Computed values

1. La<sub>3</sub>FeNiAu<sub>2</sub> (No. 8): HSE06 (remark: not the ground state; doubtful: the cells may be in different spin or electronic states, so their differences needn't come from the stated change) mixing energy relative to La<sub>3</sub>Ni<sub>2</sub>Au<sub>2</sub> and La<sub>3</sub>Fe<sub>2</sub>Au<sub>2</sub> in the C2/m structure -210.2 meV/atom
2. SrIrSn (No. 129): HSE06 (remark: without LO-TO splitting) maximum zone-center phonon frequency (no LO-TO splitting) 189 cm^-1
3. MgCd<sub>2</sub>WN<sub>4</sub> (No. 121): PBEsol frequency of the lowest Γ-point optical mode (negative values denote imaginary frequencies) 111.1 cm^-1, mean clamped-ion dielectric constant 6.466, κ<sub>l</sub>,avg (300 K) 16.35 W m⁻¹ K⁻¹, κ<sub>L</sub> (⊥ c, 300 K) 16.96 W m⁻¹ K⁻¹, lattice thermal conductivity κ<sub>L</sub> along c at 300 K 15.12 W m⁻¹ K⁻¹, average κ<sub>L</sub> at 300 K (isotopically pure) 17.01 W m⁻¹ K⁻¹
4. TiCuAl<sub>2</sub> (No. 99): r2SCAN E<sub>f</sub> -0.21 eV atom⁻¹
5. TaAg2In (P2/m): HSE06 volume 18.7 Å³/atom
6. SiGe<sub>4</sub>C (No. 156), +0.75% uniaxial strain parallel to [1-100]: r2SCAN+SOC volume 18.8 Å³/atom
7. double perovskite Ba<sub>2</sub>ErBiO<sub>6</sub>: MACE-MPA-0 (machine-learned potential) (remark: without LO-TO splitting) maximum zone-center phonon frequency (no LO-TO splitting) 695 cm^-1
8. Al<sub>2</sub>In<sub>2</sub>N<sub>2</sub>PAs (No. 25), biaxially strained by -1% in the (100) plane: TM volume 17.4 Å³/atom
9. Ti<sub>3</sub>Cu<sub>3</sub>SiGe<sub>2</sub> (No. 189), constrained to the Sc<sub>3</sub>Cu<sub>3</sub>SiGe<sub>2</sub> lattice: r2SCAN+D3(BJ) electronic DOS in a window of about ±0.2 eV centered on the Fermi energy 0.862 states/eV per atom
10. BeCd<sub>2</sub>Te<sub>3</sub> (No. 156), biaxially strained by -2.4% in the (0001) plane: r2SCAN elastic strain energy 8.607 meV/atom, mean in-plane stress σ<sub>∥</sub> (positive = tensile) -1.913 GPa
11. InGa<sub>5</sub>AlP<sub>7</sub> (No. 160), constrained to the InGa<sub>5</sub>AlAs<sub>7</sub> lattice: PBEsol (remark: without LO-TO splitting) maximum zone-center phonon frequency (no LO-TO splitting) 394 cm^-1
12. MgHg<sub>4</sub>S<sub>3</sub>Te<sub>2</sub> (No. 160): HSE06 volume 29.2 Å³/atom
13. MgTe<sub>2</sub> (No. 58): LDA computed E<sub>g</sub>^dir 0.566 eV
14. Zr<sub>3</sub>W<sub>2</sub> (No. 139), constrained to the Ta<sub>3</sub>W<sub>2</sub> lattice: PET-OMat-S (machine-learned potential) (remark: without LO-TO splitting) maximum zone-center phonon frequency (no LO-TO splitting) 234 cm^-1
15. CuNiO<sub>2</sub> (No. 12): N12 magnetic moment 0.25 μB/atom
16. Pd2CuSn (I4/mmm), -4.5% biaxial strain in the (010) plane, other dimensions held: PBEsol (remark: without LO-TO splitting) maximum zone-center phonon frequency (no LO-TO splitting) 249 cm^-1
17. Ca<sub>2</sub>SbI (No. 166): PET-OMAD-S (machine-learned potential) E<sub>f</sub> -1.33 eV atom⁻¹
18. SrLiZn<sub>2</sub>Ga (No. 44): HSE12+SOC volume 21.7 Å³/atom
19. HfNI (No. 129), constrained to the ThNI lattice: HSE06+D3(BJ) frequency of the lowest Γ-point optical mode (negative values denote imaginary frequencies) -65.72 cm^-1
20. Be<sub>2</sub>SnSiP<sub>4</sub> (No. 82), biaxially strained by +3% in the (001) plane: optB86b-vdW elastic strain energy 14.69 meV/atom, mean in-plane stress σ<sub>∥</sub> (positive = tensile) 4.145 GPa
21. HgMg<sub>3</sub>TeSe<sub>3</sub> (No. 160): MS0 volume 28.7 Å³/atom
22. Nb<sub>5</sub>Mo<sub>3</sub> (No. 25): r2SCAN density 9.194 g/cm3, mean nearest-neighbor separation 2.778 Å, unit-cell edge length a 3.223 Å, b 6.464 Å, unit-cell parameter c 6.523 Å, average first-shell bond length around the Nb site 2.995 Å
23. CuIn (No. 194), +3% uniaxial strain parallel to [1-100]: MACE-MPA-0 (machine-learned potential) (remark: without LO-TO splitting) maximum zone-center phonon frequency (no LO-TO splitting) 205 cm^-1
24. MgCdZnO<sub>3</sub> (No. 44): r2SCAN unit-cell edge length a 3.322 Å, b 3.332 Å, unit-cell parameter c 14.26 Å, density 5.261 g/cm3, mean nearest-neighbor separation 2.013 Å